Calculated properties

vacuum-separated ZrO₂ (001) slab containing 6 cation planes and constructed from the non-centrosymmetric orthorhombic structure (space group Pca2_1), polar axis c, with 2 NH3 taken up on each face per 27 Å² cell, faces named by its polarization as cut by r²SCAN+rVV10 (remark: not checked against measurements; the film left that phase as it relaxed, and what it became depends on the search) => relative change in interlayer spacing from the bulk value for cation layers 5 and 6 (layer 1 at the positive face of the polarisation) -10.0 %